r2SCAN predicts that wurtzite GaN with substitutional Zn on 18.8% of cations, charge-compensated by N vacancies on 6.25% of the N sublattice (stress-free, one quasi-random Ga39Zn9N45 cell) (remark: not checked against measurements) has a static relative permittivity ε_r normal to c at constant strain of 9.72 and a static relative permittivity ε_r along c at constant strain of 10.96.